DFT results

HSE06 hybrid DFT predicts that SrCaMn2O6 in Pmn21 has a net magnetic moment μ of 0.0 Bohr magnetons per atom.